Simulation summary

We ran HSE06 on r2SCAN geometries on an O atom (neighbours Ga at 1.82 Å (which has 3 O), Ga at 1.87 Å (5 O), Ga at 1.93 Å (5 O); 6.1 Å from the defect) at an O vacancy holding one H (charge 0; as H on metal; the missing O was bonded to 3 Ga; nearest metals Ga at 1.8 Å, Ga at 1.8 Å, Ga at 1.9 Å, Ga at 3.1 Å and Ga at 3.7 Å) in amorphous Ga$_{2}$O$_{3}$ (a-Ga$_{2}$O$_{3}$) (remark: a learned potential made the glass; this form is never the stable one in HSE06) and found that its site-projected s spin magnetisation (PAW sphere) is 0.007 electrons and its p component of the local spin magnetization in the PAW sphere is 0.047 electrons.
When a Zn atom (neighbours O at 1.83, 1.93 and 2.02 Å; nearest metal Zn at 2.80 Å; 3.68 Å from the defect) at an O vacancy holding one H (charge 0; as H on metal; the missing O was bonded to 4 Zn; nearest metals Zn at 1.7 Å, Zn at 2.1 Å, Zn at 2.2 Å, Zn at 2.7 Å and Ga at 3.2 Å) in amorphous ternary oxide containing gallium and zinc in a mole ratio of 1 to 5 is calculated with LAK on r2SCAN geometries (remark: a learned potential made the glass; it may ionize in a larger cell; this form is never the stable one in HSE06), the site-projected s spin magnetisation (PAW sphere) is 0.007 electrons, the p component of the local spin magnetization in the PAW sphere is 0.003 electrons and the local d spin magnetization in the PAW sphere is -0.001 electrons.
We ran DFT-r2SCAN on an O atom (neighbours Ga at 1.86 Å (which has 3 O), Ga at 1.96 Å (5 O), Ga at 2.05 Å (6 O), Ga at 2.19 Å (5 O); 2.83 Å from the defect) at an O vacancy (charge +1; the missing O was bonded to 3 Ga; nearest metals Ga at 1.8 Å, Ga at 2.0 Å, Ga at 2.3 Å, Ga at 3.2 Å and Ga at 3.7 Å) in amorphous ternary oxide containing gallium and zinc in a mole ratio of 5 to 1 (remark: a learned potential made the glass; this form is never the stable one in HSE06) and found that its site-projected s spin magnetisation (PAW sphere) is 0.007 electrons and its p component of the local spin magnetization in the PAW sphere is 0.046 electrons.
We ran LAK on r2SCAN geometries on an O atom (neighbours Zn at 1.98 Å (which has 4 O), In at 2.05 Å (5 O), In at 2.05 Å (2 O); 3.23 Å from the defect) at an O vacancy holding one H (charge 0; as H on metal; the missing O was bonded to 2 In and 1 Ga; nearest metals Ga at 1.8 Å, In at 2.0 Å, In at 3.0 Å, Zn at 3.1 Å and In at 3.8 Å) in low-density non-crystalline InGaZnO$_{4}$ (mass density 4.75 g/cm³) (remark: a learned potential made the glass; this form is never the stable one in HSE06) and found that its site-projected s spin magnetisation (PAW sphere) is 0.006 electrons and its p component of the local spin magnetization in the PAW sphere is 0.104 electrons.
When an O atom (neighbours Ga at 1.82 Å (which has 4 O), Ga at 1.84 Å (3 O), Zn at 2.03 Å (4 O); 2.61 Å from the defect) at an O vacancy (charge +1; the missing O was bonded to 2 Ga and 1 Zn; nearest metals Zn at 1.5 Å, Ga at 1.8 Å, Ga at 3.0 Å, Ga at 3.1 Å and Ga at 3.3 Å) in amorphous ternary oxide containing gallium and zinc in a mole ratio of 1 to 1 is calculated with HSE06 on r2SCAN geometries (remark: a learned potential made the glass; this form is never the stable one in HSE06), the site-projected s spin magnetisation (PAW sphere) is 0.006 electrons and the p component of the local spin magnetization in the PAW sphere is 0.066 electrons.
We ran HSE06 on r2SCAN geometries on an O atom (neighbours Ga at 1.86 Å (which has 4 O), Zn at 1.97 Å (4 O), In at 2.19 Å (5 O), In at 2.35 Å (6 O); 3.06 Å from the defect) at an O vacancy holding one H (charge 0; as H on metal; the missing O was bonded to 2 In, 1 Ga and 1 Zn; nearest metals In at 2.0 Å, In at 2.0 Å, In at 2.6 Å, In at 3.3 Å and Ga at 3.5 Å) in a-InGaZnO (In:Ga:Zn = 5:1:3) (remark: a learned potential made the glass; the structure isn't a minimum in HSE06; it may ionize in a larger cell; this form is never the stable one in HSE06) and found that its site-projected s spin magnetisation (PAW sphere) is 0.005 electrons and its p component of the local spin magnetization in the PAW sphere is 0.040 electrons.
We ran DFT-r2SCAN on a Zn atom (neighbours O at 1.96, 1.98, 1.99 and 2.05 Å; nearest metal Zn at 2.86 Å; 3.84 Å from the defect) at interstitial H (charge 0; as H on metal; nearest metals Zn at 1.9 Å, Zn at 2.2 Å, Zn at 2.7 Å, Zn at 2.7 Å and Zn at 2.9 Å) in amorphous ternary oxide containing indium and zinc in a mole ratio of 1 to 3 (remark: a learned potential made the glass; this form is never the stable one in HSE06) and found that its site-projected s spin magnetisation (PAW sphere) is 0.000 electrons, its p component of the local spin magnetization in the PAW sphere is 0.003 electrons and its local d spin magnetization in the PAW sphere is 0.005 electrons.
We ran HSE06 on r2SCAN geometries on an H atom (neighbours In at 1.81 Å (which has 4 O), In at 2.02 Å (3 O); nearest O at 2.45 and 2.69 Å) at an O vacancy holding one H (charge 0; as H on metal; the missing O was bonded to 3 In; nearest metals In at 1.7 Å, Zn at 2.4 Å, In at 2.5 Å, Zn at 2.5 Å and Zn at 3.2 Å) in amorphous ternary oxide containing indium and zinc in a mole ratio of 2 to 1 (remark: a learned potential made the glass; the structure isn't a minimum in HSE06; it may ionize in a larger cell; this form is never the stable one in HSE06) and found that its site-projected s spin magnetisation (PAW sphere) is 0.046 electrons.